{"formula": "Co3Ni", "sg": "P6_3/mmc, No. 194", "xc": "vdW-DF-cx", "density of states within about 0.4 eV of the Fermi level [states/eV per atom]": 0.888, "spin polarisation near the Fermi level [%]": -53.38, "largest spin moment on one atom [μB]": 1.618}
{"formula": "chalcopyrite AgInSe2", "sg": "I-42d, No. 122", "case": "lutetium on the silver site, 1 in 8", "xc": "r2SCAN", "calculated widest gap near the Fermi level [eV]": 0.398, "calculated gap between filled and empty levels [eV]": 0.000, "lab value": "undoped AgInSe2 (I-42d): band gap 1.18 eV"}
{"formula": "TiMnPtAl", "sg": "F-43m, No. 216", "case": "scandium on the titanium site, 1 in 8", "xc": "r2SCAN", "remark": "doubtful: the moment doesn't fit the electron count, so bands are partly filled on this k-mesh", "net spin moment of the cell [μB]": 0.778, "largest spin moment on one atom [μB]": 0.153}
{"formula": "(110) NbPd surface", "sg": "P4/mmm, No. 123", "case": "11.8 Å film", "xc": "LDA", "work function [eV]": 4.6}
{"formula": "InAl4As4Sb", "sg": "R3m", "case": "(11-20) surface, 8.3 Å film", "xc": "PBEsol", "electron affinity [eV]": 4.2}
{"formula": "ZrNbRu2", "sg": "Fm-3m", "case": "(110) surface, 4.5 Å film", "xc": "r2SCAN", "mean distance to the nearest neighbour [Å]": 2.576, "distance between the film's outermost nuclei [Å]": 2.595, "shortest distance between two atoms [Å]": 2.537}
{"formula": "(110) Ru4CoAl5 surface", "sg": "P4/mmm, No. 123", "case": "4.2 Å film", "xc": "PBEsol", "work function [eV]": 4.8}
{"formula": "Ta4Nb4CN3", "sg": "P3m1, No. 156", "case": "tungsten on the tantalum site (site 2 of 4), 1 in 16", "xc": "rev-vdW-DF2", "density of states within about 0.4 eV of the Fermi level [states/eV per atom]": 0.409}
{"formula": "Ga3AsSb2", "sg": "Pmm2, No. 25", "case": "neutral arsenic-site vacancy, 24-atom cell", "xc": "r2SCAN", "remark": "doubtful: a label or description may not fit the structure that was computed", "mean outward shift of the defect site's first shell of neighbours [Å]": -0.630}
{"formula": "(11-20) CoAuIn3 surface", "sg": "P3m1, No. 156", "case": "4.5 Å film", "xc": "HISS", "calculated band gap [eV]": 0.0}
{"formula": "1T-ZrTe2", "sg": "P-3m1", "xc": "rVV10", "density of states within about 0.4 eV of the Fermi level [states/eV per atom]": 0.341}
{"formula": "(10-10) Mg2IrAl3 surface", "sg": "P6_3/mmc, No. 194", "case": "13.6 Å film", "xc": "MACE-MPA-0 (machine-learned potential)", "surface energy [J/m2]": 1.0}
{"formula": "cubic perovskite BaNbO3", "sg": "Pm-3m", "case": "Mn substituting for Nb, 25% Mn", "xc": "WC", "density of states within about 0.4 eV of the Fermi level [states/eV per atom]": 0.263, "spin polarisation near the Fermi level [%]": -6.05, "net spin moment of the cell [μB]": 3.907, "largest spin moment on one atom [μB]": 4.124}
{"formula": "BeSe", "case": "nanosheet", "xc": "TASK", "electron affinity [eV]": 1.7}
{"formula": "Sc2Zr2Ag", "sg": "I4/mmm, No. 139", "case": "neutral silver-site vacancy, 25-atom cell, from the pure elements", "xc": "LDA", "remark": "doubtful: it includes the strain energy of another functional's geometry", "formation energy [eV]": 1.7}
{"formula": "Ca3Ag2Zn", "sg": "P4/mmm, No. 123", "xc": "LDA", "density of states within about 0.2 eV of the Fermi level [states/eV per atom]": 0.771}
{"formula": "Nb3S5", "sg": "P1, No. 1", "case": "tantalum on the niobium site (site 3 of 6), 1 in 12", "xc": "PBEsol", "substitution energy [eV]": 0.1}
{"formula": "(11-20) MgCu2Se2 surface", "sg": "R-3m, No. 166", "case": "15.7 Å film", "xc": "mTASK", "electron affinity [eV]": 3.0}
{"formula": "RhNiZn2", "sg": "Fm-3m, No. 225", "case": "neutral zinc-site vacancy, 32-atom cell, from the pure elements", "xc": "PBEsol", "formation energy [eV]": 2.7}
{"formula": "PdNb2S6", "sg": "C2/m, No. 12", "xc": "r2SCAN+D3(BJ)", "density of states within about 0.4 eV of the Fermi level [states/eV per atom]": 0.138}
{"formula": "Zr8C5N3", "sg": "R-3m, No. 166", "case": "phosphorus on the carbon site (site 1 of 3), 20% P", "xc": "PBEsol", "density of states within about 0.4 eV of the Fermi level [states/eV per atom]": 0.272}
{"formula": "SrZnIn3", "sg": "Fmm2, No. 42", "xc": "HSE06", "calculated band gap [eV]": 0.0}
{"formula": "(010) InAl3As3Sb surface", "sg": "Cm, No. 8", "case": "8.3 Å film", "xc": "PBEsol", "surface energy [J/m2]": 0.7}
{"formula": "Sc2ZrZn", "sg": "P4/mmm", "case": "(110) surface, 6.8 Å film", "xc": "HISS", "density of states within about 0.2 eV of the Fermi level [states/eV per atom]": 1.117}